{"formula": "CaMgO4", "sg": "P21/c", "xc": "LDA", "remark": "doubtful: it includes the strain energy of another functional's geometry", "enthalpy of mixing ΔH_mix from the Pa-3 end members MgO2 and CaO2 [meV atom⁻¹]": 17.47}